First-principles data

Task: estimate the PET-OMat-S (machine-learned potential) result for orthorhombic GaAl3P3Sb (#38) (remark: without LO-TO splitting).
Answer: highest zone-center phonon frequency 402 cm⁻¹

Task: estimate the GGA-PBEsol result for orthorhombic YCu3Al2 (#65) (remark: without LO-TO splitting).
Answer: highest zone-center phonon frequency 433 cm⁻¹

Q: What does r2SCAN+D3(BJ) give for tetragonal ordered Ta0.5Nb1.5Se (#99) (+3% biaxial strain in (001), no Poisson relaxation) (remark: without LO-TO splitting)?
A: The highest zone-center phonon frequency is 256 cm⁻¹.

Task: estimate the r2SCAN meta-GGA result for orthorhombic Ga6P5As (#25) (remark: without LO-TO splitting).
Answer: highest zone-center phonon frequency 390 cm⁻¹

Task: estimate the PET-OMat-S (machine-learned potential) result for trigonal Ca2YS3 (#164) (remark: without LO-TO splitting).
Answer: highest zone-center phonon frequency 296 cm⁻¹

Task: estimate the GGA-PBEsol result for tetragonal Rb2GaAlO4 (#82) (remark: without LO-TO splitting).
Answer: highest zone-center phonon frequency 815 cm⁻¹

Task: estimate the vdW-DF-C09 result for rhombohedral TiSnPtS6 (#146) (biaxial ε∥ = +2.4%, (0001) plane) (remark: doubtful: the cells may differ in a second way, such as a distortion that only some of them made, so their differences needn't come from the stated change; without LO-TO splitting).
Answer: highest zone-center phonon frequency 320 cm⁻¹

Task: estimate the PBE0-1/3 result for monoclinic LaScTa2O8 (#5) (remark: without LO-TO splitting).
Answer: highest zone-center phonon frequency 826 cm⁻¹